Task: estimate the r2SCAN+rVV10 result for Mn2O7Ta2 (C2/m, #12) (remark: not the ground state).
Answer: largest single-site spin moment (m_max) 4.298 μ_B

Task: estimate the HSE06 hybrid DFT result for CoO6Sr2Tc (I4/m, #87) (remark: not the ground state).
Answer: largest single-site spin moment (m_max) 2.724 μ_B

Q: What does r2SCAN meta-GGA give for a neutral Sr antisite on the Al site (Sr_Al) in Al2NbO9Sr3 (P-3m1, #164) (45-atom cell)?
A: The DOS within ~0.4 eV of EF is 0.359 states/eV per atom.

Task: estimate the r2SCAN+SOC result for a neutral Zn vacancy (site 2 of 3) in Sr2Zn4Ga3Ge (C222) (30-atom cell).
Answer: DOS within ~0.4 eV of EF 0.372 states/eV per atom

Task: estimate the r2SCAN meta-GGA result for Sb substituting for S (site 1 of 3) in La3NiInS7 (P63) (1 in 14) (remark: not the ground state).
Answer: net magnetic moment of the simulation cell (spin only) 5 μ_B and largest single-site spin moment (m_max) 1.429 μ_B

Task: estimate the DFT (PBEsol) result for a neutral La vacancy (V_La) (site 3 of 3) in Al4InLa5 (P4/mmm, #123) (40-atom cell, from the pure elements).
Answer: defect formation energy 1.79 eV

Task: estimate the HSE06 hybrid DFT result for neutral interstitial Sc (Sc_i) in GaN5Sc2Y2 (R-3m, #166) (30-atom cell).
Answer: theoretical largest eigenvalue gap in the neighborhood of the Fermi level 0.729 eV and theoretical E_LUMO − E_HOMO 0.000 eV

Task: estimate the SOGGA result for the (10-10) surface plane of Br6Cs2MnSr (P-3m1, #164) (20.0 Å film) (remark: doubtful: it includes the strain energy of another functional's geometry).
Answer: surface formation energy 0.07 J/m²